{"compound": "InGa₂AlP₄", "space_group": "I4̄2m", "method": "rVV10", "formation energy [eV per atom]": -0.4}
{"compound": "3R-molybdenum diselenide", "system": "-2% axial strain in the [112̄0] direction", "method": "rVV10", "lowest optical phonon at the zone centre (negative if imaginary) [cm⁻¹]": 157.9}
{"compound": "NaLiSnF6", "space_group": "P312", "system": "on the lattice of NaLiTiF6", "method": "G0W0+BSE", "binding energy of the lowest direct exciton [eV]": 2.537, "energy of the lowest bright exciton [eV]": 7.756, "refractive index at 589 nm with excitons": 1.440}
{"compound": "CsLiO", "space_group": "P4/nmm", "method": "TPSS", "remark": "doubtful: it relaxed to a cell whose proportions differ from the given one's by over 8%", "hole mass (harmonic mean over directions) [m_e]": 2.416}